Computed values

WC run on CoNiGeSi [P4mm], on the lattice of PtNiGeSi (remark: doubtful) finished: DOS spin polarization near EF = -49.44 %
PBEsol run on Ba₂SiVS₆ [P3̄m1, no. 164] (remark: doubtful) finished: DOS spin polarization near EF = 97.28 %, maximum local spin moment = 0.978 Bohr magnetons